Calculated properties

At the RPBE level, a H monomer on Fe(100) shows a closest Fe separation at the energetically most favourable adsorption site of 1.72 Å, an elevation above the unadsorbed surface's outermost atom at the energetically lowest site of 1.23 Å, a Bader charge q in the most favorable site of -0.41 e and an adatom local spin magnetic moment, magnitude, by Hirshfeld analysis at the energetically most favourable site of 0.00 μ_B.